Within PBEsol, neutral Li at an interstitial site (Liᵢ) in InP (No. 119) (biaxially strained by +2% in the (001) plane, cell of 32 atoms) is found to have a calculated max. energy gap near EF of 0.365 eV and a calculated HOMO-LUMO energy gap ΔEHL of 0.000 eV. Measurements on undoped InP (phase not stated) find a band gap of 1.34 eV (direct, optical).
Within LDA, a two-dimensional (2D) nanosheet of AgSb₂AlSe₅ (No. 156) (2 ML) (remark: doubtful) is found to have a work function of 4.24 eV.